Calculated properties

Task: estimate the RPBE + defect scattering theory result for titanium monosilicide (TiSi) (Pnma, no. 62) (remark: not checked against measurements; this defect holds the excess only below a site fraction of about 7e-08 at 400 °C; only the initial slope, as a whole at.% may add far less).
Answer: residual resistivity per at.% of excess Ti (dilute limit, with Si vacancy as the compensating defect) 262 μΩ cm

Q: What does scalar-relativistic MP2 give for the isolated neutral Ne–Te diatomic system (lowest electronic state found, relative to the separate atoms) (remark: not checked against measurements)?
A: The interaction energy (1.8 Å apart) is 3.622 eV, the interaction energy (2 Å apart) is 2.281 eV, the interaction energy (2.2 Å apart) is 1.288 eV, the interaction energy (2.4 Å apart) is 0.669 eV, the interaction energy (2.6 Å apart) is 0.339 eV and the interaction energy (2.8 Å apart) is 0.165 eV.

Q: What does PBEsol ΔSCF on r2SCAN+rVV10 geometries give for a surface Ga atom (bonded to 5 O; 4.4 Å below the adsorbate-free surface's top heavy atom) beside intact adsorbed MgCp2 on OH-terminated amorphous InGaZnO$_{4}$ (6.9 OH nm⁻²) (coverage 0.86 per nm²) (remark: its lab check passed, but had no case like this; one small patch, and a learned potential made the glass; the surface is metastable, as it has a lower form; partly dissociated, with a bond stretched by over 18%; its calibration, in a metal, may not carry over; a bond of the surface opens)?
A: The core-level Ga 2p3/2 binding energy (from the vacuum level of the adsorbate-free surface, calibrated to one measured line) is 1121.74 eV.

Task: estimate the r2SCAN+rVV10 result for the etch step (*O)3Sn(OH) + HCl(g) → (*O)3SnCl + H2O(g) (HCl replacing OH; Sn in place of the reacting Si atom) on α-cristobalite SiO$_{2}$ cut along the (101) plane and hydroxylated to 4.9 Q³ Si–OH groups per nm² (1.63 nm² cell) (remark: the saddle covers only a later part of the step).
Answer: Sn-Cl distance at the transition state (a bond that the reaction forms) 2.31 Å, O-H distance at the transition state (a bond that the reaction forms) 0.96 Å, Cl-H distance at the transition state (a bond that the reaction breaks) 2.36 Å and Sn-O distance at the transition state (a bond that the reaction breaks) 3.30 Å

Task: estimate the ωB97M-V//r2SCAN+rVV10 result for the reaction O-[C3H9Si]* + HfCl4 → O-HfCl3* + [C3H9Si]Cl at a full inhibitor layer of (dimethylamino)trimethylsilane (bound by SiMe3(NMe2) + H* → SiC3H9* + C2H7N; 3.4 per nm²) on amorphous TiO$_{2}$ surface with an OH density of 4.1 nm⁻² (1.46 nm² cell) (remark: not checked against measurements; one patch of a glass that a learned potential made; the top may be a constrained point on the way into the layer).
Answer: transition-state energy (relative to the separated reactants) -0.16 eV

Task: estimate the r2SCAN+rVV10 + harmonic transition-state theory on rescaled rev-vdW-DF2 geometries and vibrations result for outward hopping of H at the Si termination of IrSi(011) (axes b < a < c, the most weakly bound atom of an adsorbed layer of 10.2 H atoms/nm² (8 per cell), with the others left on the surface, from its most stable site 2.15 to 4.3 Å deep to that up to 2.15 Å deep, no tunneling) (remark: not checked against measurements; a whole plane shifted sideways, so it may depend on the slab's size).
Answer: log10 of the rate constant in s⁻¹ (200 °C) 7.3, log10 of the rate constant in s⁻¹ (300 °C) 8.3 and log10 of the rate constant in s⁻¹ (400 °C) 8.9

Task: estimate the PBE0-D3(BJ) on r2SCAN+rVV10 geometries result for one NO molecule in fluorosilicate glass (SiOF) with 7% F (modelled as Si36F8O68) (at one cell's lowest site, centred 3.12 Å from the nearest atom of the undisturbed glass, closest contact N to O 2.91 Å) (remark: not checked against measurements; the glass is a bond-switching model; the search can miss sites where the gas takes an electron or reacts).
Answer: solution energy (from the free gas, negative if bound) -0.29 eV

Task: estimate the ωB97X-D3(BJ) result for gaseous HfCl(OMe)2 (name: chlorodimethoxohafnium).
Answer: Hirshfeld charge on the Hf atom 0.65 e, Hirshfeld charge on the Cl atom -0.26 e, Hirshfeld charge on each methoxo ligand -0.20 e, Hirshfeld spin population on the Hf atom 0.94, Hirshfeld spin population on the Cl atom 0.02 and Hirshfeld spin population on each methoxo ligand 0.02

Task: estimate the rev-vdW-DF2 result for IrO(CH$_{2}$CHCHCH$_{2}$)* dissociation to Ir(CH$_{2}$CHCHCH$_{2}$)* + O* at the (211) surface of iridium (remark: this method puts whole depositions too far uphill).
Answer: reaction energy (each species adsorbed separately) -0.63 eV

Task: estimate the HSE06 result for an O vacancy in an W(110)/amorphous SiO$_{2}$/W(110) stack with 1.8 more O per nm² (1.7 Å from the electrode's outer plane at interface 2, at a site bonded to 1 Si + 2 W, 8.8×10¹³ per cm²) (remark: one site in one model; includes a wider rearrangement of the stack; only its sign was checked against measurements).
Answer: shift of the electron barrier (positive if the effective work function rises) 0.08 eV

Task: estimate the PBEsol ΔSCF on r2SCAN+rVV10 geometries result for a C atom (bonded to 2 H and 2 C; one of 2 alike) of intact adsorbed BuSH on pristine ruthenium (0001) substrate (coverage 0.99 per nm²) (remark: not checked against measurements; at best metastable, as a reacted form is lower; the hole is probably overscreened in this small cell).
Answer: core-level C 1s binding-energy shift (relative to C bonded to 2 H and 2 C in gaseous BuSH, 1.52 and 1.53 Å from its heavy neighbours, after adding the adsorbate-free surface's work function) -0.74 eV

Task: estimate the PBE0-D3(BJ)//ωB97X-D3(BJ) result for the gas-phase ion-pair formation e⁻ + HNsBu2 → CH3CH2CHNHCH(CH3)CH2CH3⁺ + CH3⁻ + e⁻ (parent molecule: di-sec-butylamine) (remark: not checked against measurements).
Answer: thermochemical threshold energy at 0 K 8.34 eV